According to DFT-r2SCAN, a neutral Va_S center (site 1 of 6) in triclinic ordered Cd0.125Zn0.875S0.75Se0.25 (space group P1, #1) (32-atom cell) has a mean outward relaxation of the nearest neighbours around the defect of -0.133 angstrom and a maximum atomic displacement in the host lattice of 0.966 angstrom.
According to DFT-r2SCAN, a neutral Va_K center in monoclinic ordered Cs0.5K0.5O (space group C2/c, #15) (32-atom cell) (remark: doubtful: the cell's symmetry or starting geometry may have kept it from a lower structure) has a mean outward relaxation of the nearest neighbours around the defect of 0.199 angstrom and a maximum atomic displacement in the host lattice of 0.378 angstrom.
According to DFT-PBEsol, a neutral Va_Ge center in A15 Mo3Ge (32-atom cell) has a mean outward relaxation of the nearest neighbours around the defect of -0.051 angstrom and a maximum atomic displacement in the host lattice of 0.052 angstrom.
At the DFT-r2SCAN level, a neutral Va_C center (site 4 of 4) in trigonal ordered Ge1.75Si0.25C (space group P3m1, #156) (36-atom cell) (remark: doubtful: the result may have an error that comes from the set-up or the analysis) shows a mean outward relaxation of the nearest neighbours around the defect of 0.249 angstrom.
According to DFT-r2SCAN, a neutral Hf vacancy in HfNbCSn (space group P-3m1) (32-atom cell) has a mean outward relaxation of the nearest neighbours around the defect of 0.100 angstrom and a maximum atomic displacement in the host lattice of 0.100 angstrom.
At the r2SCAN+rVV10 level, a neutral Se vacancy (site 4 of 5) in NbW3S3Se5 (space group Pm) (24-atom cell) shows a mean outward relaxation of the nearest neighbours around the defect of -0.176 angstrom and a maximum atomic displacement in the host lattice of 0.214 angstrom.
According to DFT-r2SCAN, a neutral Va_In center (next to 4 Ag and 8 In) in tetragonal AgIn4 (space group I4/mmm, #139) (25-atom cell) has a mean outward relaxation of the nearest neighbours around the defect of -0.128 angstrom and a maximum atomic displacement in the host lattice of 0.229 angstrom.
According to DFT-r2SCAN, a neutral Va_Mg center (site 4 of 4) in monoclinic Mg4Pt5Sn6 (space group Cm, #8) (45-atom cell) has a mean outward relaxation of the nearest neighbours around the defect of 0.037 angstrom and a maximum atomic displacement in the host lattice of 0.064 angstrom.
According to rVV10, a neutral Va_Hf center (next to 4 Se and 2 Te) in monoclinic HfSeTe (space group Cm, #8) (27-atom cell) has a mean outward relaxation of the nearest neighbours around the defect of 0.059 angstrom and a maximum atomic displacement in the host lattice of 0.266 angstrom.
According to DFT-r2SCAN, a neutral La vacancy (site 2 of 2) in La3Pt2Si4 (space group C2/m) (27-atom cell) has a mean outward relaxation of the nearest neighbours around the defect of 0.028 angstrom and a maximum atomic displacement in the host lattice of 0.118 angstrom.
At the DFT-r2SCAN level, a neutral Va_Fe center (site 2 of 3) in cubic Fe14CoPt (space group Pm-3m, #221) (32-atom cell) (remark: doubtful: the result may have an error that comes from the set-up or the analysis) shows a mean outward relaxation of the nearest neighbours around the defect of -0.038 angstrom.
At the DFT-r2SCAN level, a neutral Au_Pd center in rhombohedral Pd2AuSn4 (space group R-3m, #166) (28-atom cell) shows a mean outward relaxation of the nearest neighbours around the defect of 0.060 angstrom and a maximum atomic displacement in the host lattice of 0.077 angstrom.